DFT results

Bi2 Cu1 Fe3 Sb2 Te4 (P1, no. 1), (2+2) SL | HSE06 (remark: not the ground state) | theoretical energy band gap 0.00 eV
ordered CdSe0.5S0.5 (P3m1, no. 156), (2+2) SL | DD-RSH-CAM | theoretical energy band gap 1.91 eV
Ag1 Al2 La1 Pt2 (P-3m1, no. 164) | HSE06 | theoretical energy band gap 0.00 eV
ordered Pd3Al0.5In0.5 (Fm-3m, no. 225), (1+1) SL | LDA (remark: doubtful: it includes the strain energy of another functional's geometry) | ΔH_f -0.51 eV atom⁻¹
P1 Si1, two-dimensional structure, 2L, θ = 180°, P atop Si | vdW-DF3-opt2 | conduction band minimum below the vacuum level 4.72 eV
2H-InAs | PBEsol | G_H 25.57 GPa | E_Hill 66.48 GPa | C11 92.38 GPa | C12 41.70 GPa | C13 30.68 GPa | C33 108.0 GPa; vs measured: InAs (F-43m): shear modulus 28 GPa, Young's modulus 74 GPa
ordered Ba0.5Sr0.5Ag2Al (C2/m, no. 12), (2+2) SL | r²SCAN | ΔH_f -0.21 eV atom⁻¹
Cu5 Mo1 Rh1 Ta1 (Amm2, no. 38), (1+1) SL | PBEsol | ΔH_f 0.14 eV atom⁻¹